## a free-standing (100) film of 4 cation layers cut from polar orthorhombic (Pca21) ZrO2, polar axis c, bare
r2SCAN+rVV10 results
remark: not checked against measurements; it may have no barrier to the lower form; only metastable
mean bond length of O bound to 2 cations (at the face with the higher vacuum level): 1.97 Å
mean Bader charge of O bound to 2 cations (at the face with the higher vacuum level): -1.21 e
mean bond length of O bound to 3 cations (at the face with the higher vacuum level): 2.15 Å
mean Bader charge of O bound to 3 cations (at the face with the higher vacuum level): -1.36 e

## bare TiN(100), reaction Ru(EtCp)2 → C14H17Ru* + H* (by C-H scission, on the surface's metal atoms; Ru(EtCp)2 = bis(ethylcyclopentadienyl)ruthenium) at a full inhibitor layer of 1,2,4-triazole (bound by triazole → C2H2N3* + ½ H2; 5.6 per nm²), 1.78 nm² cell, gas at 10 Pa
transition-state theory on r2SCAN+rVV10 results
remark: not checked against measurements; from a constrained structure, not a true saddle; the final products' energy is unknown; with estimated vibrations
log10 of the net rate per site in s⁻¹, ignoring competing reactions (150 °C): -32.8
log10 of the net rate per site in s⁻¹, ignoring competing reactions (250 °C): -26.7
log10 of the net rate per site in s⁻¹, ignoring competing reactions (350 °C): -22.5

## F⁻-induced scission of the In–O bond of In(OH)2(H2O)-OSi(OH)3 (a model cluster for In silicate) in water, 3 further explicit waters, etchant at 1 mol/L, a path on which the metal first binds the new group
ωB97M-V/SMD//B3LYP-D4 results
remark: this method missed its lab check; includes the metal's uptake of water; the metal may hold too few waters; forms with a further bridge, which can be much lower, were left out
Gibbs energy of the reactant complex relative to the separated reactants (25 °C): -9.2 kJ/mol
Gibbs energy of the first transition state relative to the separated reactants (In-F forms, 25 °C): 6.5 kJ/mol
Gibbs energy of the first intermediate relative to the separated reactants (with the bond whole and a new group other than water on the metal, 25 °C): -32.2 kJ/mol
Gibbs energy of the second transition state relative to the separated reactants (2 H transfers, 25 °C): 6.4 kJ/mol
Gibbs energy of the second intermediate relative to the separated reactants (with the bond whole and a new group other than water on the metal, 25 °C): -12.0 kJ/mol
Gibbs energy of the third transition state relative to the separated reactants (In-O breaks, 25 °C): 2.1 kJ/mol

## gas-phase dissociative electron attachment e⁻ + MoMe2 → MoMe⁻ + CH3
r2SCAN-D4//ωB97X-D3(BJ) results
remark: not checked against measurements
thermochemical threshold energy at 0 K: 1.85 eV

## hydroxylated m-HfO2(-111) with terminal and bridging OH coverages of 2.3 and 2.3 nm⁻², N atom (in C6H6N; bonded to H and C, and to Hf of the surface; accepting an H bond from O) of the adsorbed product of the step OH* + aniline → NHPh* + H2O, coverage 0.76 per nm²
r2SCAN ΔSCF on r2SCAN+rVV10 geometries results
remark: its lab check passed, but had no case like this; the product may have lower forms
core-level N 1s binding energy (from the vacuum level of the adsorbate-free surface, calibrated to one measured line): 402.50 eV

## Sb_Se in free-standing monolayer 2H-WSe2
r2SCAN+rVV10 results
remark: not checked against measurements
formation energy when neutral (from solid Sb and solid Se): 2.37 eV

## alpha-aluminum fluoride, iron at the aluminum position (FeAl), in the growth that favours it most, with chemical potentials relative to the elements of -0.47 eV for Fe and -5.44 eV for Al
r2SCAN with HSE06 band edges results
remark: not checked against measurements
formation energy with Fermi level at valence band top (charge +2): -2.00 eV
formation energy with Fermi level at valence band top (charge +1): -1.28 eV
formation energy with Fermi level at valence band top (charge 0): 0.31 eV
formation energy with Fermi level at valence band top (charge -1): 7.14 eV
formation energy with Fermi level in mid gap: 0.31 eV

## glassy SiO_x at x = 1.5 (Si44O66 structural model), reaction Si-O + HF → Si-F + H-O of one molecule with one Si-O bond, at one 1.64 Å bond picked as typical, with the attacked Si bonded to 4 O, and the leaving O to 2 Si at an angle of 124° to the bond, in the product
r2SCAN+rVV10 results
remark: the glass is a bond-switching model
Bader charge of the attacked Si: 3.26 e
Bader charge of the leaving O: -1.45 e
Bader charge of the molecule's F: -0.88 e
Bader charge of the transferred H: 0.65 e